Computed values

formula	symmetry	system	functional	remark	result
Ba2Al	C2/m	(010) surface, 9.1 Å film	DFT (PBEsol)	-	surface energy 0.33 J/m²
(112̄0) La₃Bi₂Te surface	P3̄m1, No. 164	6.9 Å film	r²SCAN+rVV10	-	surface energy 1.07 J/m²
(110) Ta₂WMo₆ surface	C2/m, No. 12	8.4 Å film	PET-OMAD-S (machine-learned potential)	-	surface energy 3.31 J/m²
BaMnO3	R3m	neutral O vacancy (site 1 of 3), 30-atom cell, from the pure elements	optB88-vdW	doubtful: it includes the strain energy of another functional's geometry	formation energy 3.90 eV
aluminium niobate (AlNbO₄)	C2/c, No. 15	(010) surface, 10.1 Å film	r²SCAN+rVV10	-	computed smallest direct gap 3.350 eV
(110) TiNb₂V surface	F4̄3m, No. 216	4.5 Å film	SevenNet-0 (machine-learned potential)	-	surface energy 2.14 J/m²
Zr2PdGe2	P4/mbm	-	v2-sregTM	doubtful: the average over energy may be far from the value at the Fermi level itself, and can even change the other way	density of states within about 0.2 eV of the Fermi level 0.464 states/eV per atom
(100) Cs₂VF₄ surface	I4/mmm, No. 139	6.3 Å film	HSE06 hybrid DFT	not the ground state	surface energy 0.37 J/m²